Calculated properties

| Formula | Symmetry | Case | Theory | WF [eV] |
|---|---|---|---|---|
| Nb3Ir | Pm-3n | (310) surface | DFT-r2SCAN | 4.06 |
| Y3Ag | Pnma | (111) surface | DFT-r2SCAN | 3.04 |
| Li4RuH5(101) slab | No. 87 | - | DFT-PBEsol | 2.75 |
| Mn6Fe7(10-11) slab | No. 166 | - | DFT-r2SCAN | 4.01 |